monoclinic ZrO2 [P21/c], As on O's site, charge +2, spin 1/2, on the O site with 3 Zr at a mean 2.09 Å, about C1 symmetry, nucleus: Zr with 6 O at 2.03 to 2.34 Å and 1 As at 2.86 Å, 2.86 Å from the atom with the most spin by DFT-HSE06 (remark: this charge is never the stable one) → net f spin on the atom (in its PAW sphere) 0.001 electrons
monoclinic hafnium zirconate [Pc, no. 7], vacancy–carbon complex (V<sub>O</sub>–C<sub>O</sub>), polar orthorhombic phase, Hf and Zr in alternate (001) planes, charge +3, spin 1/2, on the O site with 1 Hf and 2 Zr at a mean 2.11 Å and the O site with 2 Hf and 1 Zr at a mean 2.11 Å, about C1 symmetry, nucleus: Zr with 6 O at 2.04 to 2.28 Å and 1 C at 2.27 Å, 2.27 Å from the atom with the most spin by DFT-HSE06 → net f spin on the atom (in its PAW sphere) 0.001 electrons
wurtzite gallium mononitride [P6<sub>3</sub>mc, no. 186], antimony dopant on a nitrogen site, charge +2, spin 1, about C1 symmetry, nucleus: Sb with 4 Ga at 2.44 to 2.55 Å, part of the defect and with the most spin by DFT-HSE06 (remark: the ground state is unsure) → net f spin on the atom (in its PAW sphere) 0.001 electrons